First-principles data

[r²SCAN ΔSCF on r²SCAN+rVV10 geometries] bare GaN(10-10), surface Ga atom (bonded to 3 N, and to Cl of the adsorbate; 0.1 Å below the adsorbate-free surface's top heavy atom; one of 2 alike) beside intact adsorbed HfCl4, coverage 1.01 per nm² (remark: its lab check passed, but had no case like this): core-level Ga 2p3/2 binding-energy shift (relative to the substrate's own line) = 1.00 eV, initial-state part of the Ga 2p3/2 shift (relative to the substrate's own line) = 0.93 eV, final-state (screening) part of the Ga 2p3/2 shift (relative to the substrate's own line) = 0.07 eV
[RPBE//rev-vdW-DF2] H adsorbed as a single atom on Ru(0001) carrying 2.5 C5H4CH3 fragments/nm², 1.59 nm² cell (remark: the same calculation in rev-vdW-DF2 missed its lab check on clean surfaces; the clean surface's cell may differ in width): change in adsorption energy from the clean surface (positive if weaker) = 0.07 eV
[ωB97M-V/C-PCM//B3LYP-D4] aqueous-phase Si-Si bond-breaking reaction of HF with Si(OH)3-Si(SiH3)(GeH3)2 (a model compound for SiGe), 3 further explicit waters, etchant at 1 mol/L, associative path (remark: this method missed its lab check; the change with temperature is unreliable): log10 of the Eyring rate per bond in s⁻¹ (80 °C, 1 mol/L of etchant) = 1.4
[PW6B95-D3(BJ)//ωB97X-D3(BJ)] the gas-phase protolysis Rh(EtCp)(chd) + HBr → Rh(chd)Br + EtCpH, EtCpH: 1-ethylcyclopentadiene, chd: 1,3-cyclohexadiene (remark: the same calculation in ωB97M-V missed its lab check on transition metals' reaction enthalpies): reaction enthalpy at 298 K = 69.3 kJ/mol
[B3LYP-D4/C-PCM] Si–Si bond scission in Si(SiH3)2F-SiH3 (Si cluster model) by aqueous F⁻ in the presence of NH4⁺, 3 further explicit waters, etchant at 1 mol/L, its parts already together, associative path (remark: this method missed its lab check; B3LYP-D4 and ωB97M-V disagree, so the saddle may be misplaced): Gibbs energy rise at 25 °C (between the two points that set ωB97M-V's barrier) = 105.8 kJ/mol
[r²SCAN+rVV10] amorphous InGaZnO4 with a surface OH density of 6.9 nm⁻², Mo atom (in a molecule with no bond to the surface; bonded to 6 C) of intact adsorbed Mo(CO)6, coverage 0.86 per nm² (remark: one small patch, and a learned potential made the glass; the surface is metastable, as it has a lower form): shortest bond length Mo-C = 2.03 Å, longest bond length Mo-C = 2.08 Å, height above the adsorbate-free surface's top heavy atom = 2.1 Å
[PBEsol on HSE06 geometries] 4H-silicon carbide, (Al_{Si} + Al_{Si}) complex, 4H polytype, charge -1, spin 1/2, on the hexagonal site of Si and the hexagonal site of Si, about Cs symmetry, nucleus: Si with 4 C at 1.85 to 1.90 Å, 3.57 Å from the atom with the most spin, mean of 4 alike (remark: the isotropic part lacks core polarization): isotropic ²⁹Si hyperfine coupling a = 6.68 MHz, axial ²⁹Si hyperfine coupling b (A∥ = a + 2b) = 0.13 MHz
[rev-vdW-DF2//r²SCAN+rVV10] bare Pt(111) surface, reaction MoOCl4 → MoOCl3* + Cl* (dissociative adsorption), 1.07 nm² cell (remark: r2SCAN+rVV10 missed its lab check on barriers; a barrierless path may exist; a higher saddle may lie on the way; its electronic state is in doubt; the path was followed in a higher electronic state; the saddle covers only a later part of the step): activation barrier (from the start of the path) = 0.07 eV, transition-state energy (relative to the separated reactants) = -1.97 eV, overall barrier (largest rise from any state to a later one) = 0.07 eV
[HISS] interface-adjacent O vacancy for o-HfO2(100) on a-SiO2, 5.0 Å into the amorphous SiO2 from interface 1, total charge 0, reaction: Si-Si + H2O → Si-OH + H-Si (remark: one path at one site in one model; may include a change elsewhere in the stack; the products have a lower arrangement; the start differs between HSE06 and r2SCAN; not checked against measurements): reaction energy (final less initial state) = -1.09 eV
[HSE06] Si on C's site near the interface of SiO2 on 4H-SiC(1-100), 1.9 Å into the 4H-SiC from interface 1, at a site bonded to 4 Si (remark: one site in one model): net spin moment (charge state 0) = 0.00 μB, length of the Si atom's shortest bond, to Si (charge state 0) = 2.164 Å, intrinsic atomic orbital (IAO) charge of the Si atom (charge state 0) = -0.34 e
[r²SCAN] indium zinc oxide (amorphous, 1 In per 1 Zn), Zn atom (bonded to 4 O; to 5 O without the defect; 2.54 Å from the defect) at an O vacancy (charge +2; the missing O was bonded to 2 In and 2 Zn; nearest metals Zn at 2.1 Å, In at 2.3 Å, Zn at 2.5 Å, In at 3.0 Å and In at 3.6 Å) (remark: not checked against measurements; a learned potential made the glass; includes a lasting rearrangement of the glass; without the cell's charged background, about 0.2 eV higher per unit of positive charge; with the core hole its sign may differ): initial-state Zn 1s binding-energy shift (relative to its element's mean in the defect-free film) = 0.36 eV, initial-state Zn 1s binding-energy shift (relative to the same atom without the defect) = 0.20 eV
[HSE06] monoclinic zirconia (P2_1/c), (O_{i} + Nb_{Zr}) complex, charge 0, spin 1/2, about C1 symmetry (remark: this charge is never the stable one): net spin on all the Nb atoms = 0.00 electrons, net spin on all the O atoms = 1.05 electrons, net spin on all the Zr atoms = -0.05 electrons
[r²SCAN] hafnium oxide (Pca2_1), (Mg_{Hf} + C_{O}) complex, charge +2, at a 3-fold site of O, C1 symmetry, local vibrational mode: the 2nd highest of 3, mainly a stretch of O-C: share of the mode's kinetic energy (on the defect's C) = 0.66, share of the mode's kinetic energy (on an O 1.32 Å from the defect's C) = 0.29, share of the mode's kinetic energy (on an O 1.30 Å from the defect's C) = 0.04
[CCSD(T)//ωB97X-D3(BJ)] gas-phase formation of RuH2Cl2 and SiH3Cl from RuHCl3 and SiH4 via ligand exchange (remark: not checked against measurements; a ground state's spin is unsure): reaction enthalpy at 298 K = -82.8 kJ/mol
[r²SCAN ΔSCF] indium gallium oxide (amorphous, 1 In per 2 Ga), In atom (neighbours O at 2.06, 2.11, 2.13, 2.15 and 2.22 Å; nearest metal Ga at 2.99 Å), defect-free, quenched sample 5 (remark: not checked against measurements; a learned potential made the glass): core-level In 3d binding-energy shift (relative to its element's mean in the defect-free film) = 0.24 eV
[r²SCAN on HSE06 geometries] α-quartz silica, (Zr_{Si} + B_{Si}) complex, charge 0, spin 1/2, about C1 symmetry, nucleus: Si with 4 O at 1.60 to 1.61 Å, 4.3 Å from the atom with the most spin (remark: the isotropic part lacks core polarization): isotropic ²⁹Si hyperfine coupling a = -1.45 MHz, axial ²⁹Si hyperfine coupling b (A∥ = a + 2b) = -0.23 MHz
[DD-PBE0 on HSE06 geometries] aluminum nitride, (Sc_{Al} + S_{N}) complex, charge 0, spin 1/2, about Cs symmetry, nucleus: S with 3 Al at 2.19 Å and 1 Sc at 2.39 Å, part of the defect, 2.39 Å from the atom with the most spin (remark: the isotropic part lacks core polarization): isotropic ³³S hyperfine coupling a = -11.8 MHz, axial ³³S hyperfine coupling b (A∥ = a + 2b) = -0.47 MHz
[r²SCAN+rVV10] a single Cu adatom on Al(111) with Ru in a quarter of its top layer (remark: not checked against measurements; the adatom is metastable, as it's lower once it enters or rearranges the surface; a lower route may have been missed; the adatom is partly embedded, or the surface buckles under it; the added element's arrangement is assumed): barrier for exchange with a surface atom = 0.412 eV
[HSE06] an O vacancy with added S near the interface of amorphous SiO2 on amorphous InGaZnO4, 6.4 Å into the amorphous InGaZnO4 from interface 1 (remark: one site in one model; the glass itself may hold the carrier; includes a wider rearrangement of the stack; an unsure charge correction; this method missed its lab check): transition level above valence band of amorphous InGaZnO4 (+4/0) = 2.02 eV
[r²SCAN-D4//ωB97X-D3(BJ)] product complex of the vapor-phase ligand redistribution Ti(CH3)Cl3 + Zn(C2H5)2 → Ti(C2H5)(CH3)Cl2 + Zn(C2H5)Cl, singlet (remark: not checked against measurements): enthalpy at 298 K relative to the separated reactants = -38.0 kJ/mol
[PBEsol] interstitial B at the metastable form of the coincidence interface of C54 TiSi2(001) with N-terminated wurtzite AlN(000-1), one solute atom per 0.79 nm², matched at 4:9 surface cells, rotated by 0.1°, AlN strained by 2.5% and 1.9%, with a the shortest axis and c the longest (remark: the same calculation in r2SCAN missed its lab check; an idealized interface, with no sites tried inside the AlN; the clean interface may be only metastable; the conductor would break within itself first; the fracture surfaces are metastable): Rice-Wang change in the work of separation per solute atom (negative if embrittling) (solute on the TiSi2 fracture surface) = -0.03 eV
[RPBE on r²SCAN geometries] RuTi (Pm-3m), K migration by the vacancy mechanism, on Ti's site, paired with a vacancy of Ti (remark: not checked against measurements; an upper bound; activation energies built on it missed their lab check): migration barrier (in all three dimensions) = 2.52 eV, top of the highest hop in which the guest moves (above the lowest guest-vacancy pair) = 0.67 eV
[r²SCAN] cubic yttrium oxide (Ia-3), point defect Cu_{Y}, on the Y site with 6 O neighbours at a mean 2.28 Å, net spin 2 μB at charge 0 and 1 μB at charge -1, in a metastable form at charge 0 (remark: the host also self-traps holes; such energies were too low in their lab check): vertical emission energy if radiative (hole capture at charge -1) = 0.13 eV, vertical photoionization energy (hole release from charge 0) = 2.31 eV
[r²SCAN+rVV10] hydroxylated hexagonal La2O3(0001), with 10.0 OH per nm², gain peak (mostly the O-H stretch of OH bonded to three La) in the infrared difference spectrum (after less before, reacting groups only, field normal to the surface, 20 cm-1 line width) of the step O-H* + MoO2Cl2 → O-MoO2Cl* + HCl, 1.2 nm² cell (remark: not checked against measurements; one of several forms of this termination; the product may have lower forms): infrared intensity gained (per cell, as that of one line of the same height) = 8.3 km/mol